Task: estimate the DFT-r2SCAN result for Co4 Ir1 Ta1 [#216].
Answer: average DOS within approximately ±0.4 eV of the Fermi level 0.991 states/eV per atom, DOS spin polarization near EF -59.36 % and largest single-site spin moment (m_max) 1.914 μB

Q: What does HSE06+D3 give for a 2D slab of Hf1 Pt2 S3 Se3 [#8] (3 layers thick)?
A: The computed band gap is 1.02 eV.

Task: estimate the DFT-PBEsol result for Al2 Cu4 Sr3 [#12].
Answer: lowest ω_opt(Γ) (< 0 if imaginary) 71.93 1/cm

Q: What does DFT-PBEsol give for the V_{O}[0] defect (site 2 of 4) in ordered CuIn0.75Ga0.25O2 [#10] (32 atoms per supercell, pure elements as reference)?
A: The energy of formation is 3.79 eV.

Task: estimate the DFT-r2SCAN result for Mg2Co2Ge [P4/mbm].
Answer: a 5.904 Å and unit cell dimension c 4.218 Å

Q: What does DFT-PBEsol give for the N_{S} defect (next to 3 Cd) in Cd3 Pb1 S4 [#8] (1/16 substitution)?
A: The total spin magnetic moment of the cell is 1 μB and the largest single-site spin moment (m_max) is 0.383 μB.

Q: What does DFT-r2SCAN give for the V_{Ag}[0] defect (next to 4 Ag, 2 Mo and 6 W) in Ag1 Ir1 Mo1 W1 [#25] (32 atoms per supercell, pure elements as reference)?
A: The energy of formation is 1.54 eV.

Task: estimate the DFT-PBEsol result for the (110) face of Au1 Mg1 Sr2 [#123] (16.1 Å thick layer).
Answer: computed band gap 0.00 eV

Q: What does EAM (force field) give for the (10-10) face of Co3 Fe1 Pd2 [#164] (4.5 Å thick layer)?
A: The surface formation energy is 1.84 J m-2.

Q: What does DFT-PBEsol give for Fr2BiF6 [P-3m1]?
A: The single-crystal elastic constant C44 is 10.12 GPa, the Poisson's ratio νH in the Hill approximation is 0.310, the aggregate compressional wave velocity VP is 2.201 km/s, the transverse wave speed cT in a polycrystalline solid is 1.155 km/s and the ΘD (elastic) is 138.7 K.

Task: estimate the rVV10 result for a 2D slab of CdI2-type cobalt dibromide (1-layer slab).
Answer: net magnetic moment μ 1.00 μB/atom

Task: estimate the DFT-r2SCAN result for the Zn_{Al} defect in Al1 Nb6 Pt1 [#200] (1/4 substitution).
Answer: a 5.172 Å, average distance from the dopant site to its 12 nearest neighbors 2.924 Å and relative change in volume per atom -0.161 %

Task: estimate the MACE-MPA-0 (machine-learned potential) result for the (010) face of Al4 Co1 Ti1 [#38] (7.8 Å thick layer).
Answer: surface formation energy 1.48 J m-2

Task: estimate the DFT (LDA) result for the Pb_{Tl} defect in Ag1 F6 Na2 Tl1 [#146] (1/4 substitution).
Answer: total spin magnetic moment of the cell 1 μB and largest single-site spin moment (m_max) 0.204 μB

Task: estimate the DFT-HSE06 result for the (110) face of Ta2 Ti1 [#139] (13.9 Å thick layer) (remark: doubtful: it includes the strain energy of another functional's geometry).
Answer: surface formation energy 2.30 J m-2

Q: What does DFT-HSE06 give for the (10-10) face of Ca3 Ga1 In2 Mg3 [#189] (20.6 Å thick layer) (remark: doubtful: it includes the strain energy of another functional's geometry)?
A: The surface formation energy is 0.86 J m-2.

Q: What does HSE06+D3(BJ) give for the V_{Te}[0] defect (site 1 of 3) in Hf2 Se3 Te3 Ti1 [#156] (36 atoms per supercell)?
A: The average DOS within approximately ±0.4 eV of the Fermi level is 0.219 states/eV per atom.

Task: estimate the DFT-PBEsol result for Ba4Ru4AsP3 [I4mm].
Answer: average DOS within approximately ±0.4 eV of the Fermi level 0.655 states/eV per atom, Voigt–Reuss–Hill shear modulus 21.15 GPa, modulus of elasticity (Hill average) 52.95 GPa, highest Γ-point phonon frequency of the simulation cell 378.5 1/cm, mixing energy relative to BaRuP and BaRuAs in the P4/nmm structure 1.681 meV/atom and Poisson's ratio νH in the Hill approximation 0.252

Task: estimate the r2SCAN+D3(BJ)-ATM result for ordered ZrIBr0.5Cl0.5 [#1] (remark: doubtful).
Answer: conduction-band effective mass 0.92 m_0

Q: What does HSEsol give for a (010) thin film of Ba1 P1 Zn1 (thickness ≈ 12 Å, indices referred to the ordered cell, Cu substituted for the outermost Zn)?
A: The computed band gap is 0.85 eV.

Task: estimate the DFT-HSE06 result for MgZn3STe3 [Amm2].
Answer: formation energy -0.71 eV per atom

Q: What does r2SCAN+rVV10 give for the (101) face of Ir1 Pt1 Sn4 [#123] (3.7 Å thick layer)?
A: The workfunction is 4.18 eV.

Q: What does PBEsol+DMFT give for the Cu_{Al} defect (6-fold site) in sillimanite (Al2SiO5) (1/8 substitution)?
A: The largest long-lived d-shell local moment in the paramagnetic state is 1.596 μB and the largest instantaneous d-shell moment m_inst is 1.681 μB.

Task: estimate the HSE06+D3(BJ) result for a 2D slab of Nb2 S10 Sn3 [#12] (1-layer slab) (remark: doubtful: differences from other cells or methods may come from unequal k-meshes, smearings or other settings).
Answer: computed band gap 0.43 eV

Task: estimate the MACE-MPA-0 (machine-learned potential) result for the Sb_{Sn} defect in As2 Hg1 Sn1 [#122] (1/8 substitution).
Answer: ΔE_sub 0.53 eV

Task: estimate the DFT-PBEsol result for the V_{W}[0] defect (site 3 of 3) in ordered NbW1.5Mo0.5C3 [#25] (48 atoms per supercell, pure elements as reference).
Answer: energy of formation 5.89 eV

Q: What does DFT-r2SCAN give for Cl8 Ge1 Sn2 [#14] (remark: doubtful: it includes the strain energy of another functional's geometry)?
A: The mixing energy relative to Sn3Cl8 and Ge3Cl8 in the P21/c structure is 25.03 meV/atom.

Q: What does DFT-PBEsol give for Pd1 Sn1 Zr1 [#194]?
A: The average DOS within approximately ±0.2 eV of the Fermi level is 0.659 states/eV per atom, the Voigt–Reuss–Hill shear modulus is 57.85 GPa, the modulus of elasticity (Hill average) is 152.5 GPa, the single-crystal elastic constant C11 is 247.5 GPa, the single-crystal elastic constant C12 is 121.0 GPa and the single-crystal elastic constant C13 is 90.20 GPa.

Q: What does r2SCAN+D4 give for ordered Cd0.2Hg0.4Zn0.4Te [#5]?
A: The hole conductivity effective mass (directional harmonic mean) is 0.164 m_0.

Q: What does PET-OMAD-S (machine-learned potential) give for the V_{Nb}[0] defect (site 1 of 5) in Nb14 Sn1 Zn1 [#123] (32 atoms per supercell, pure elements as reference)?
A: The energy of formation is 2.17 eV.

Q: What does DFT-PBEsol give for N9 Ta8 V1 [#9] (pair arrangement: intermediate) (remark: doubtful: the cell, or its vacuum, may be too small for this result)?
A: The pairwise interaction energy ΔE_int (positive = repulsive) is -0.061 eV.

Task: estimate the PET-MAD-S 1.6 (machine-learned potential) result for the (100) surface of Rh3Al [I4/mmm] (7.6 Å film).
Answer: surface formation energy 2.35 J m-2